First-principles data

We ran r2SCAN+rVV10 on tBuCOOH adsorbed on α-cristobalite SiO2(101) with 2.4 OSiMe3 and 2.4 OH per nm² (non-dissociative adsorption, θ = 0.61 nm⁻²) (remark: one of several forms of this termination; at best metastable, as a reacted form is lower in r2SCAN+rVV10) and found that its shortest H-bond donated by the adsorbate (O–H···O, H···acceptor distance) is 1.82 Å, its largest Δd(C-O) on adsorption is -0.020 Å and its largest Δd(O-H) on adsorption is 0.017 Å.